ordered Mg0.2Zn0.8O (space group P3m1), temperature: 300, mass of: Mg, mass: 65.4
functional: Boltzmann equation in the hybrid HSE06, with Mg's mass set to 65.4
average lattice thermal conductivity at 300 K from the Boltzmann transport equation (HSE06, mass of one element changed): 42.74 W/m·K
largest principal value of the HSE06 BTE lattice thermal conductivity tensor at 300 K after mass substitution on one element: 46.70 W/m·K
HSE06 Boltzmann-transport lattice thermal conductivity κl along the poorest-conducting direction at 300 K after mass substitution on one element: 34.82 W/m·K
ratio of maximum to minimum directional lattice thermal conductivity at 300 K from the Boltzmann transport equation with HSE06 and a modified atomic mass for one element: 1.34
directionally averaged lattice thermal conductivity of the isotopically pure crystal at 300 K from the Boltzmann transport equation using HSE06, with an altered atomic mass for one element: 47.40 W/m·K
average phonon linewidth-to-frequency ratio at 300 K from the HSE06 Boltzmann transport equation with the mass of one element altered: 0.86 %

Sr2GeO4 (space group P-3m1), temperature: 300, mass of: Sr, mass: 40.1
functional: Boltzmann equation in the hybrid HSE06, with Sr's mass set to 40.1
average lattice thermal conductivity at 300 K from the Boltzmann transport equation (HSE06, mass of one element changed): 2.23 W/m·K
largest principal value of the HSE06 BTE lattice thermal conductivity tensor at 300 K after mass substitution on one element: 3.54 W/m·K
HSE06 Boltzmann-transport lattice thermal conductivity κl along the poorest-conducting direction at 300 K after mass substitution on one element: 1.57 W/m·K
ratio of maximum to minimum directional lattice thermal conductivity at 300 K from the Boltzmann transport equation with HSE06 and a modified atomic mass for one element: 2.26
directionally averaged lattice thermal conductivity of the isotopically pure crystal at 300 K from the Boltzmann transport equation using HSE06, with an altered atomic mass for one element: 2.24 W/m·K
average phonon linewidth-to-frequency ratio at 300 K from the HSE06 Boltzmann transport equation with the mass of one element altered: 3.67 %

ZnSnAsP (space group I212121), temperature: 300, mass of: Zn, mass: 184.0
functional: Boltzmann equation in the hybrid HSE06, with Zn's mass set to 184
average lattice thermal conductivity at 300 K from the Boltzmann transport equation (HSE06, mass of one element changed): 13.81 W/m·K
largest principal value of the HSE06 BTE lattice thermal conductivity tensor at 300 K after mass substitution on one element: 14.13 W/m·K
HSE06 Boltzmann-transport lattice thermal conductivity κl along the poorest-conducting direction at 300 K after mass substitution on one element: 13.38 W/m·K
ratio of maximum to minimum directional lattice thermal conductivity at 300 K from the Boltzmann transport equation with HSE06 and a modified atomic mass for one element: 1.06
directionally averaged lattice thermal conductivity of the isotopically pure crystal at 300 K from the Boltzmann transport equation using HSE06, with an altered atomic mass for one element: 14.86 W/m·K
average phonon linewidth-to-frequency ratio at 300 K from the HSE06 Boltzmann transport equation with the mass of one element altered: 0.60 %

CuCo4GaSe8 (space group F-43m), temperature: 300, mass of: Ga, mass: 114.8
functional: Boltzmann equation in the hybrid HSE06, with Ga's mass set to 114.8
average lattice thermal conductivity at 300 K from the Boltzmann transport equation (HSE06, mass of one element changed): 13.49 W/m·K
largest principal value of the HSE06 BTE lattice thermal conductivity tensor at 300 K after mass substitution on one element: 13.49 W/m·K
HSE06 Boltzmann-transport lattice thermal conductivity κl along the poorest-conducting direction at 300 K after mass substitution on one element: 13.49 W/m·K
ratio of maximum to minimum directional lattice thermal conductivity at 300 K from the Boltzmann transport equation with HSE06 and a modified atomic mass for one element: 1.00
directionally averaged lattice thermal conductivity of the isotopically pure crystal at 300 K from the Boltzmann transport equation using HSE06, with an altered atomic mass for one element: 13.77 W/m·K
average phonon linewidth-to-frequency ratio at 300 K from the HSE06 Boltzmann transport equation with the mass of one element altered: 0.64 %

BeCdGe2P4 (space group I-4), temperature: 300, mass of: Be, mass: 112.4
functional: Boltzmann equation in the hybrid HSE06, with Be's mass set to 112.4
average lattice thermal conductivity at 300 K from the Boltzmann transport equation (HSE06, mass of one element changed): 20.88 W/m·K
largest principal value of the HSE06 BTE lattice thermal conductivity tensor at 300 K after mass substitution on one element: 21.37 W/m·K
HSE06 Boltzmann-transport lattice thermal conductivity κl along the poorest-conducting direction at 300 K after mass substitution on one element: 19.90 W/m·K
ratio of maximum to minimum directional lattice thermal conductivity at 300 K from the Boltzmann transport equation with HSE06 and a modified atomic mass for one element: 1.07
directionally averaged lattice thermal conductivity of the isotopically pure crystal at 300 K from the Boltzmann transport equation using HSE06, with an altered atomic mass for one element: 21.87 W/m·K
average phonon linewidth-to-frequency ratio at 300 K from the HSE06 Boltzmann transport equation with the mass of one element altered: 0.46 %

MgBeSe2 (space group I-42d), temperature: 300, mass of: Mg, mass: 112.4
functional: Boltzmann equation in the hybrid HSE06, with Mg's mass set to 112.4
average lattice thermal conductivity at 300 K from the Boltzmann transport equation (HSE06, mass of one element changed): 8.93 W/m·K
largest principal value of the HSE06 BTE lattice thermal conductivity tensor at 300 K after mass substitution on one element: 9.35 W/m·K
HSE06 Boltzmann-transport lattice thermal conductivity κl along the poorest-conducting direction at 300 K after mass substitution on one element: 8.09 W/m·K
ratio of maximum to minimum directional lattice thermal conductivity at 300 K from the Boltzmann transport equation with HSE06 and a modified atomic mass for one element: 1.16
directionally averaged lattice thermal conductivity of the isotopically pure crystal at 300 K from the Boltzmann transport equation using HSE06, with an altered atomic mass for one element: 9.48 W/m·K
average phonon linewidth-to-frequency ratio at 300 K from the HSE06 Boltzmann transport equation with the mass of one element altered: 0.70 %

AgHg2GaTe4 (space group I-42m), temperature: 300, mass of: Hg, mass: 107.9
functional: Boltzmann equation in the hybrid HSE06, with Hg's mass set to 107.9
average lattice thermal conductivity at 300 K from the Boltzmann transport equation (HSE06, mass of one element changed): 1.45 W/m·K
largest principal value of the HSE06 BTE lattice thermal conductivity tensor at 300 K after mass substitution on one element: 1.49 W/m·K
HSE06 Boltzmann-transport lattice thermal conductivity κl along the poorest-conducting direction at 300 K after mass substitution on one element: 1.38 W/m·K
ratio of maximum to minimum directional lattice thermal conductivity at 300 K from the Boltzmann transport equation with HSE06 and a modified atomic mass for one element: 1.08
directionally averaged lattice thermal conductivity of the isotopically pure crystal at 300 K from the Boltzmann transport equation using HSE06, with an altered atomic mass for one element: 1.46 W/m·K
average phonon linewidth-to-frequency ratio at 300 K from the HSE06 Boltzmann transport equation with the mass of one element altered: 4.70 %

double perovskite Ba2LuSbO6, temperature: 300, mass of: Ba, mass: 275.0
functional: Boltzmann equation in the hybrid HSE06, with Ba's mass set to 275
average lattice thermal conductivity at 300 K from the Boltzmann transport equation (HSE06, mass of one element changed): 4.01 W/m·K
largest principal value of the HSE06 BTE lattice thermal conductivity tensor at 300 K after mass substitution on one element: 4.01 W/m·K
HSE06 Boltzmann-transport lattice thermal conductivity κl along the poorest-conducting direction at 300 K after mass substitution on one element: 4.01 W/m·K
ratio of maximum to minimum directional lattice thermal conductivity at 300 K from the Boltzmann transport equation with HSE06 and a modified atomic mass for one element: 1.00
directionally averaged lattice thermal conductivity of the isotopically pure crystal at 300 K from the Boltzmann transport equation using HSE06, with an altered atomic mass for one element: 4.02 W/m·K
average phonon linewidth-to-frequency ratio at 300 K from the HSE06 Boltzmann transport equation with the mass of one element altered: 2.45 %

CuGa5Se8 (space group P-42m), temperature: 300, mass of: Cu, mass: 107.9
functional: Boltzmann equation in the hybrid HSE06, with Cu's mass set to 107.9
average lattice thermal conductivity at 300 K from the Boltzmann transport equation (HSE06, mass of one element changed): 4.89 W/m·K
largest principal value of the HSE06 BTE lattice thermal conductivity tensor at 300 K after mass substitution on one element: 5.68 W/m·K
HSE06 Boltzmann-transport lattice thermal conductivity κl along the poorest-conducting direction at 300 K after mass substitution on one element: 3.30 W/m·K
ratio of maximum to minimum directional lattice thermal conductivity at 300 K from the Boltzmann transport equation with HSE06 and a modified atomic mass for one element: 1.72
directionally averaged lattice thermal conductivity of the isotopically pure crystal at 300 K from the Boltzmann transport equation using HSE06, with an altered atomic mass for one element: 4.98 W/m·K
average phonon linewidth-to-frequency ratio at 300 K from the HSE06 Boltzmann transport equation with the mass of one element altered: 1.13 %

AgAl3As2Se2 (space group P-4m2), temperature: 300, grain: 20, mass of: Ag, mass: 63.5
functional: Boltzmann equation in the hybrid HSE06, with Ag's mass set to 63.5
average lattice thermal conductivity at 300 K from the Boltzmann transport equation (HSE06, mass of one element changed): 3.99 W/m·K
largest principal value of the HSE06 BTE lattice thermal conductivity tensor at 300 K after mass substitution on one element: 5.00 W/m·K
HSE06 Boltzmann-transport lattice thermal conductivity κl along the poorest-conducting direction at 300 K after mass substitution on one element: 1.96 W/m·K
ratio of maximum to minimum directional lattice thermal conductivity at 300 K from the Boltzmann transport equation with HSE06 and a modified atomic mass for one element: 2.54
directionally averaged lattice thermal conductivity of the isotopically pure crystal at 300 K from the Boltzmann transport equation using HSE06, with an altered atomic mass for one element: 4.01 W/m·K
average phonon linewidth-to-frequency ratio at 300 K from the HSE06 Boltzmann transport equation with the mass of one element altered: 2.32 %

calcium stannate (CaSnO3) (space group R-3), temperature: 300, mass of: Sn, mass: 72.6
functional: Boltzmann equation in the hybrid HSE06, with Sn's mass set to 72.6
average lattice thermal conductivity at 300 K from the Boltzmann transport equation (HSE06, mass of one element changed): 12.30 W/m·K
largest principal value of the HSE06 BTE lattice thermal conductivity tensor at 300 K after mass substitution on one element: 13.65 W/m·K
HSE06 Boltzmann-transport lattice thermal conductivity κl along the poorest-conducting direction at 300 K after mass substitution on one element: 9.59 W/m·K
ratio of maximum to minimum directional lattice thermal conductivity at 300 K from the Boltzmann transport equation with HSE06 and a modified atomic mass for one element: 1.42
directionally averaged lattice thermal conductivity of the isotopically pure crystal at 300 K from the Boltzmann transport equation using HSE06, with an altered atomic mass for one element: 12.43 W/m·K
average phonon linewidth-to-frequency ratio at 300 K from the HSE06 Boltzmann transport equation with the mass of one element altered: 1.40 %

FeIrO4 (space group Cmmm), temperature: 300, mass of: Ir, mass: 56.0
functional: Boltzmann equation in the hybrid HSE06, with Ir's mass set to 56
remark: without scattering by spins
average lattice thermal conductivity at 300 K from the Boltzmann transport equation (HSE06, mass of one element changed): 25.43 W/m·K
largest principal value of the HSE06 BTE lattice thermal conductivity tensor at 300 K after mass substitution on one element: 37.22 W/m·K
HSE06 Boltzmann-transport lattice thermal conductivity κl along the poorest-conducting direction at 300 K after mass substitution on one element: 14.98 W/m·K
ratio of maximum to minimum directional lattice thermal conductivity at 300 K from the Boltzmann transport equation with HSE06 and a modified atomic mass for one element: 2.49
directionally averaged lattice thermal conductivity of the isotopically pure crystal at 300 K from the Boltzmann transport equation using HSE06, with an altered atomic mass for one element: 25.55 W/m·K
κ_lat(300 K) along the a axis from the BTE with HSE06 force constants and mass substitution on one element: 14.98 W/m·K

Cd(VO)2(PO4)2 (space group Fdd2), temperature: 300, grain: 50, mass of: Cd, mass: 40.1
functional: Boltzmann equation in the hybrid HSE06, with Cd's mass set to 40.1
remark: without scattering by spins
average lattice thermal conductivity at 300 K from the Boltzmann transport equation (HSE06, mass of one element changed): 1.74 W/m·K
largest principal value of the HSE06 BTE lattice thermal conductivity tensor at 300 K after mass substitution on one element: 2.40 W/m·K
HSE06 Boltzmann-transport lattice thermal conductivity κl along the poorest-conducting direction at 300 K after mass substitution on one element: 1.41 W/m·K
ratio of maximum to minimum directional lattice thermal conductivity at 300 K from the Boltzmann transport equation with HSE06 and a modified atomic mass for one element: 1.70
directionally averaged lattice thermal conductivity of the isotopically pure crystal at 300 K from the Boltzmann transport equation using HSE06, with an altered atomic mass for one element: 1.74 W/m·K
κ_lat(300 K) along the a axis from the BTE with HSE06 force constants and mass substitution on one element: 1.41 W/m·K

Sc4In2O9 (space group P-3c1), temperature: 300, mass of: In, mass: 45.0
functional: Boltzmann equation in the hybrid HSE06, with In's mass set to 45
average lattice thermal conductivity at 300 K from the Boltzmann transport equation (HSE06, mass of one element changed): 13.50 W/m·K
largest principal value of the HSE06 BTE lattice thermal conductivity tensor at 300 K after mass substitution on one element: 13.64 W/m·K
HSE06 Boltzmann-transport lattice thermal conductivity κl along the poorest-conducting direction at 300 K after mass substitution on one element: 13.44 W/m·K
ratio of maximum to minimum directional lattice thermal conductivity at 300 K from the Boltzmann transport equation with HSE06 and a modified atomic mass for one element: 1.01
directionally averaged lattice thermal conductivity of the isotopically pure crystal at 300 K from the Boltzmann transport equation using HSE06, with an altered atomic mass for one element: 13.60 W/m·K
average phonon linewidth-to-frequency ratio at 300 K from the HSE06 Boltzmann transport equation with the mass of one element altered: 1.50 %

Mg2ZnTe3 (space group Cc), temperature: 300, grain: 20, mass of: Mg, mass: 88.9
functional: Boltzmann equation in the hybrid HSE06, with Mg's mass set to 88.9
average lattice thermal conductivity at 300 K from the Boltzmann transport equation (HSE06, mass of one element changed): 7.50 W/m·K
largest principal value of the HSE06 BTE lattice thermal conductivity tensor at 300 K after mass substitution on one element: 7.94 W/m·K
HSE06 Boltzmann-transport lattice thermal conductivity κl along the poorest-conducting direction at 300 K after mass substitution on one element: 7.12 W/m·K
ratio of maximum to minimum directional lattice thermal conductivity at 300 K from the Boltzmann transport equation with HSE06 and a modified atomic mass for one element: 1.12
directionally averaged lattice thermal conductivity of the isotopically pure crystal at 300 K from the Boltzmann transport equation using HSE06, with an altered atomic mass for one element: 7.68 W/m·K
average phonon linewidth-to-frequency ratio at 300 K from the HSE06 Boltzmann transport equation with the mass of one element altered: 1.06 %

ordered Sr0.25Ca0.75O (space group C2/m), temperature: 300, mass of: Sr, mass: 54.9
functional: Boltzmann equation in the hybrid HSE06, with Sr's mass set to 54.9
average lattice thermal conductivity at 300 K from the Boltzmann transport equation (HSE06, mass of one element changed): 9.80 W/m·K
largest principal value of the HSE06 BTE lattice thermal conductivity tensor at 300 K after mass substitution on one element: 11.13 W/m·K
HSE06 Boltzmann-transport lattice thermal conductivity κl along the poorest-conducting direction at 300 K after mass substitution on one element: 8.57 W/m·K
ratio of maximum to minimum directional lattice thermal conductivity at 300 K from the Boltzmann transport equation with HSE06 and a modified atomic mass for one element: 1.30
directionally averaged lattice thermal conductivity of the isotopically pure crystal at 300 K from the Boltzmann transport equation using HSE06, with an altered atomic mass for one element: 9.91 W/m·K
average phonon linewidth-to-frequency ratio at 300 K from the HSE06 Boltzmann transport equation with the mass of one element altered: 2.10 %

orthorhombic chromium vanadate (space group Cmcm), temperature: 300, grain: 50, mass of: O, mass: 78.0
functional: Boltzmann equation in the hybrid HSE06, with O's mass set to 78
remark: without scattering by spins
average lattice thermal conductivity at 300 K from the Boltzmann transport equation (HSE06, mass of one element changed): 15.37 W/m·K
largest principal value of the HSE06 BTE lattice thermal conductivity tensor at 300 K after mass substitution on one element: 16.04 W/m·K
HSE06 Boltzmann-transport lattice thermal conductivity κl along the poorest-conducting direction at 300 K after mass substitution on one element: 14.97 W/m·K
ratio of maximum to minimum directional lattice thermal conductivity at 300 K from the Boltzmann transport equation with HSE06 and a modified atomic mass for one element: 1.07
directionally averaged lattice thermal conductivity of the isotopically pure crystal at 300 K from the Boltzmann transport equation using HSE06, with an altered atomic mass for one element: 15.44 W/m·K
κ_lat(300 K) along the a axis from the BTE with HSE06 force constants and mass substitution on one element: 16.04 W/m·K

NaScSnO4 (space group Pmc21), temperature: 300, mass of: Sc, mass: 118.7
functional: Boltzmann equation in the hybrid HSE06, with Sc's mass set to 118.7
average lattice thermal conductivity at 300 K from the Boltzmann transport equation (HSE06, mass of one element changed): 6.54 W/m·K
largest principal value of the HSE06 BTE lattice thermal conductivity tensor at 300 K after mass substitution on one element: 11.66 W/m·K
HSE06 Boltzmann-transport lattice thermal conductivity κl along the poorest-conducting direction at 300 K after mass substitution on one element: 3.76 W/m·K
ratio of maximum to minimum directional lattice thermal conductivity at 300 K from the Boltzmann transport equation with HSE06 and a modified atomic mass for one element: 3.10
directionally averaged lattice thermal conductivity of the isotopically pure crystal at 300 K from the Boltzmann transport equation using HSE06, with an altered atomic mass for one element: 6.57 W/m·K
average phonon linewidth-to-frequency ratio at 300 K from the HSE06 Boltzmann transport equation with the mass of one element altered: 1.91 %

AgSnF6 (space group P-1), temperature: 300, mass of: Sn, mass: 47.9
functional: Boltzmann equation in the hybrid HSE06, with Sn's mass set to 47.9
remark: without scattering by spins
average lattice thermal conductivity at 300 K from the Boltzmann transport equation (HSE06, mass of one element changed): 1.75 W/m·K
largest principal value of the HSE06 BTE lattice thermal conductivity tensor at 300 K after mass substitution on one element: 2.45 W/m·K
HSE06 Boltzmann-transport lattice thermal conductivity κl along the poorest-conducting direction at 300 K after mass substitution on one element: 0.89 W/m·K
ratio of maximum to minimum directional lattice thermal conductivity at 300 K from the Boltzmann transport equation with HSE06 and a modified atomic mass for one element: 2.73
directionally averaged lattice thermal conductivity of the isotopically pure crystal at 300 K from the Boltzmann transport equation using HSE06, with an altered atomic mass for one element: 1.75 W/m·K
κ_lat(300 K) along the a axis from the BTE with HSE06 force constants and mass substitution on one element: 1.90 W/m·K

Tb2TeS2 (space group Pnma), temperature: 300, mass of: S, mass: 127.6
functional: Boltzmann equation in the hybrid HSE06, with S's mass set to 127.6
average lattice thermal conductivity at 300 K from the Boltzmann transport equation (HSE06, mass of one element changed): 1.53 W/m·K
largest principal value of the HSE06 BTE lattice thermal conductivity tensor at 300 K after mass substitution on one element: 2.09 W/m·K
HSE06 Boltzmann-transport lattice thermal conductivity κl along the poorest-conducting direction at 300 K after mass substitution on one element: 1.16 W/m·K
ratio of maximum to minimum directional lattice thermal conductivity at 300 K from the Boltzmann transport equation with HSE06 and a modified atomic mass for one element: 1.80
directionally averaged lattice thermal conductivity of the isotopically pure crystal at 300 K from the Boltzmann transport equation using HSE06, with an altered atomic mass for one element: 1.55 W/m·K
average phonon linewidth-to-frequency ratio at 300 K from the HSE06 Boltzmann transport equation with the mass of one element altered: 1.84 %

La2InTe (space group Cmcm), temperature: 300, mass of: La, mass: 40.0
functional: Boltzmann equation in the hybrid HSE06, with La's mass set to 40
remark: without scattering by electrons; metallic, and in good metals electrons carry most of the heat; the lattice part leaves out scattering by electrons, so may be too high
average lattice thermal conductivity at 300 K from the Boltzmann transport equation (HSE06, mass of one element changed): 9.97 W/m·K
largest principal value of the HSE06 BTE lattice thermal conductivity tensor at 300 K after mass substitution on one element: 12.65 W/m·K
HSE06 Boltzmann-transport lattice thermal conductivity κl along the poorest-conducting direction at 300 K after mass substitution on one element: 4.67 W/m·K
ratio of maximum to minimum directional lattice thermal conductivity at 300 K from the Boltzmann transport equation with HSE06 and a modified atomic mass for one element: 2.71
directionally averaged lattice thermal conductivity of the isotopically pure crystal at 300 K from the Boltzmann transport equation using HSE06, with an altered atomic mass for one element: 10.26 W/m·K
κ_lat(300 K) along the a axis from the BTE with HSE06 force constants and mass substitution on one element: 12.58 W/m·K

FeCrWO6 (space group P42nm), temperature: 300, mass of: W, mass: 127.6
functional: Boltzmann equation in the hybrid HSE06, with W's mass set to 127.6
remark: without scattering by spins
average lattice thermal conductivity at 300 K from the Boltzmann transport equation (HSE06, mass of one element changed): 8.63 W/m·K
largest principal value of the HSE06 BTE lattice thermal conductivity tensor at 300 K after mass substitution on one element: 8.82 W/m·K
HSE06 Boltzmann-transport lattice thermal conductivity κl along the poorest-conducting direction at 300 K after mass substitution on one element: 8.25 W/m·K
ratio of maximum to minimum directional lattice thermal conductivity at 300 K from the Boltzmann transport equation with HSE06 and a modified atomic mass for one element: 1.07
directionally averaged lattice thermal conductivity of the isotopically pure crystal at 300 K from the Boltzmann transport equation using HSE06, with an altered atomic mass for one element: 8.66 W/m·K
κ_lat(300 K) along the a axis from the BTE with HSE06 force constants and mass substitution on one element: 8.82 W/m·K

cadmium orthogermanate (Cd2GeO4) (space group Imma), temperature: 300, grain: 20, mass of: Ge, mass: 118.7
functional: Boltzmann equation in the hybrid HSE06, with Ge's mass set to 118.7
average lattice thermal conductivity at 300 K from the Boltzmann transport equation (HSE06, mass of one element changed): 5.68 W/m·K
largest principal value of the HSE06 BTE lattice thermal conductivity tensor at 300 K after mass substitution on one element: 6.36 W/m·K
HSE06 Boltzmann-transport lattice thermal conductivity κl along the poorest-conducting direction at 300 K after mass substitution on one element: 5.33 W/m·K
ratio of maximum to minimum directional lattice thermal conductivity at 300 K from the Boltzmann transport equation with HSE06 and a modified atomic mass for one element: 1.19
directionally averaged lattice thermal conductivity of the isotopically pure crystal at 300 K from the Boltzmann transport equation using HSE06, with an altered atomic mass for one element: 5.74 W/m·K
average phonon linewidth-to-frequency ratio at 300 K from the HSE06 Boltzmann transport equation with the mass of one element altered: 3.70 %

YZnPO (space group R-3m), temperature: 300, mass of: Y, mass: 140.9
functional: Boltzmann equation in the hybrid HSE06, with Y's mass set to 140.9
average lattice thermal conductivity at 300 K from the Boltzmann transport equation (HSE06, mass of one element changed): 7.09 W/m·K
largest principal value of the HSE06 BTE lattice thermal conductivity tensor at 300 K after mass substitution on one element: 8.14 W/m·K
HSE06 Boltzmann-transport lattice thermal conductivity κl along the poorest-conducting direction at 300 K after mass substitution on one element: 4.99 W/m·K
ratio of maximum to minimum directional lattice thermal conductivity at 300 K from the Boltzmann transport equation with HSE06 and a modified atomic mass for one element: 1.63
directionally averaged lattice thermal conductivity of the isotopically pure crystal at 300 K from the Boltzmann transport equation using HSE06, with an altered atomic mass for one element: 7.20 W/m·K
average phonon linewidth-to-frequency ratio at 300 K from the HSE06 Boltzmann transport equation with the mass of one element altered: 2.02 %

stishovite (silica), temperature: 300, grain: 20, mass of: Si, mass: 103.3
functional: Boltzmann equation in the hybrid HSE06, with Si's mass set to 103.3
average lattice thermal conductivity at 300 K from the Boltzmann transport equation (HSE06, mass of one element changed): 62.74 W/m·K
largest principal value of the HSE06 BTE lattice thermal conductivity tensor at 300 K after mass substitution on one element: 86.81 W/m·K
HSE06 Boltzmann-transport lattice thermal conductivity κl along the poorest-conducting direction at 300 K after mass substitution on one element: 50.71 W/m·K
ratio of maximum to minimum directional lattice thermal conductivity at 300 K from the Boltzmann transport equation with HSE06 and a modified atomic mass for one element: 1.71
directionally averaged lattice thermal conductivity of the isotopically pure crystal at 300 K from the Boltzmann transport equation using HSE06, with an altered atomic mass for one element: 64.97 W/m·K
average phonon linewidth-to-frequency ratio at 300 K from the HSE06 Boltzmann transport equation with the mass of one element altered: 0.62 %

LaAuO3 (space group Pbcm), temperature: 300, mass of: Au, mass: 79.0
functional: Boltzmann equation in the hybrid HSE06, with Au's mass set to 79
average lattice thermal conductivity at 300 K from the Boltzmann transport equation (HSE06, mass of one element changed): 6.18 W/m·K
largest principal value of the HSE06 BTE lattice thermal conductivity tensor at 300 K after mass substitution on one element: 8.21 W/m·K
HSE06 Boltzmann-transport lattice thermal conductivity κl along the poorest-conducting direction at 300 K after mass substitution on one element: 4.79 W/m·K
ratio of maximum to minimum directional lattice thermal conductivity at 300 K from the Boltzmann transport equation with HSE06 and a modified atomic mass for one element: 1.71
directionally averaged lattice thermal conductivity of the isotopically pure crystal at 300 K from the Boltzmann transport equation using HSE06, with an altered atomic mass for one element: 6.19 W/m·K
average phonon linewidth-to-frequency ratio at 300 K from the HSE06 Boltzmann transport equation with the mass of one element altered: 1.99 %

cadmium pyrotantalate (Cd2Ta2O7) (space group Fd-3m), temperature: 300, mass of: Cd, mass: 40.1
functional: Boltzmann equation in the hybrid HSE06, with Cd's mass set to 40.1
average lattice thermal conductivity at 300 K from the Boltzmann transport equation (HSE06, mass of one element changed): 2.16 W/m·K
largest principal value of the HSE06 BTE lattice thermal conductivity tensor at 300 K after mass substitution on one element: 2.16 W/m·K
HSE06 Boltzmann-transport lattice thermal conductivity κl along the poorest-conducting direction at 300 K after mass substitution on one element: 2.16 W/m·K
ratio of maximum to minimum directional lattice thermal conductivity at 300 K from the Boltzmann transport equation with HSE06 and a modified atomic mass for one element: 1.00
directionally averaged lattice thermal conductivity of the isotopically pure crystal at 300 K from the Boltzmann transport equation using HSE06, with an altered atomic mass for one element: 2.16 W/m·K
average phonon linewidth-to-frequency ratio at 300 K from the HSE06 Boltzmann transport equation with the mass of one element altered: 6.64 %

AgMg2GaS4 (space group I-42m), temperature: 300, mass of: Mg, mass: 86.6
functional: Boltzmann equation in the hybrid HSE06, with Mg's mass set to 86.6
average lattice thermal conductivity at 300 K from the Boltzmann transport equation (HSE06, mass of one element changed): 3.98 W/m·K
largest principal value of the HSE06 BTE lattice thermal conductivity tensor at 300 K after mass substitution on one element: 4.12 W/m·K
HSE06 Boltzmann-transport lattice thermal conductivity κl along the poorest-conducting direction at 300 K after mass substitution on one element: 3.92 W/m·K
ratio of maximum to minimum directional lattice thermal conductivity at 300 K from the Boltzmann transport equation with HSE06 and a modified atomic mass for one element: 1.05
directionally averaged lattice thermal conductivity of the isotopically pure crystal at 300 K from the Boltzmann transport equation using HSE06, with an altered atomic mass for one element: 4.05 W/m·K
average phonon linewidth-to-frequency ratio at 300 K from the HSE06 Boltzmann transport equation with the mass of one element altered: 1.67 %

Sn(SeO3)2 (space group P21/c), temperature: 300, grain: 50, mass of: Sn, mass: 47.9
functional: Boltzmann equation in the hybrid HSE06, with Sn's mass set to 47.9
average lattice thermal conductivity at 300 K from the Boltzmann transport equation (HSE06, mass of one element changed): 4.41 W/m·K
largest principal value of the HSE06 BTE lattice thermal conductivity tensor at 300 K after mass substitution on one element: 5.64 W/m·K
HSE06 Boltzmann-transport lattice thermal conductivity κl along the poorest-conducting direction at 300 K after mass substitution on one element: 3.30 W/m·K
ratio of maximum to minimum directional lattice thermal conductivity at 300 K from the Boltzmann transport equation with HSE06 and a modified atomic mass for one element: 1.71
directionally averaged lattice thermal conductivity of the isotopically pure crystal at 300 K from the Boltzmann transport equation using HSE06, with an altered atomic mass for one element: 4.44 W/m·K
average phonon linewidth-to-frequency ratio at 300 K from the HSE06 Boltzmann transport equation with the mass of one element altered: 2.02 %

La2CrO6 (space group C2/c), temperature: 300, mass of: Cr, mass: 32.1
functional: Boltzmann equation in the hybrid HSE06, with Cr's mass set to 32.1
average lattice thermal conductivity at 300 K from the Boltzmann transport equation (HSE06, mass of one element changed): 1.87 W/m·K
largest principal value of the HSE06 BTE lattice thermal conductivity tensor at 300 K after mass substitution on one element: 2.31 W/m·K
HSE06 Boltzmann-transport lattice thermal conductivity κl along the poorest-conducting direction at 300 K after mass substitution on one element: 1.12 W/m·K
ratio of maximum to minimum directional lattice thermal conductivity at 300 K from the Boltzmann transport equation with HSE06 and a modified atomic mass for one element: 2.06
directionally averaged lattice thermal conductivity of the isotopically pure crystal at 300 K from the Boltzmann transport equation using HSE06, with an altered atomic mass for one element: 1.87 W/m·K
average phonon linewidth-to-frequency ratio at 300 K from the HSE06 Boltzmann transport equation with the mass of one element altered: 4.48 %

AgCd2InS4 (space group Cm), temperature: 300, mass of: Cd, mass: 65.4
functional: Boltzmann equation in the hybrid HSE06, with Cd's mass set to 65.4
average lattice thermal conductivity at 300 K from the Boltzmann transport equation (HSE06, mass of one element changed): 2.12 W/m·K
largest principal value of the HSE06 BTE lattice thermal conductivity tensor at 300 K after mass substitution on one element: 2.57 W/m·K
HSE06 Boltzmann-transport lattice thermal conductivity κl along the poorest-conducting direction at 300 K after mass substitution on one element: 1.85 W/m·K
ratio of maximum to minimum directional lattice thermal conductivity at 300 K from the Boltzmann transport equation with HSE06 and a modified atomic mass for one element: 1.39
directionally averaged lattice thermal conductivity of the isotopically pure crystal at 300 K from the Boltzmann transport equation using HSE06, with an altered atomic mass for one element: 2.13 W/m·K
average phonon linewidth-to-frequency ratio at 300 K from the HSE06 Boltzmann transport equation with the mass of one element altered: 2.63 %

AgCo4InSe8 (space group F-43m), temperature: 300, mass of: Ag, mass: 63.5
functional: Boltzmann equation in the hybrid HSE06, with Ag's mass set to 63.5
average lattice thermal conductivity at 300 K from the Boltzmann transport equation (HSE06, mass of one element changed): 10.45 W/m·K
largest principal value of the HSE06 BTE lattice thermal conductivity tensor at 300 K after mass substitution on one element: 10.45 W/m·K
HSE06 Boltzmann-transport lattice thermal conductivity κl along the poorest-conducting direction at 300 K after mass substitution on one element: 10.45 W/m·K
ratio of maximum to minimum directional lattice thermal conductivity at 300 K from the Boltzmann transport equation with HSE06 and a modified atomic mass for one element: 1.00
directionally averaged lattice thermal conductivity of the isotopically pure crystal at 300 K from the Boltzmann transport equation using HSE06, with an altered atomic mass for one element: 10.66 W/m·K
average phonon linewidth-to-frequency ratio at 300 K from the HSE06 Boltzmann transport equation with the mass of one element altered: 0.76 %